compound & method & remark & computed E$_{g}$ (Tauc) [eV] \\
\hline
a-SiAsSe (atomic ratio Si:As:Se = 16:22:62) & r²SCAN with HSE06's shift & a learned potential made the glass; this method failed a lab check: Tauc gap, between like materials & 1.983 \\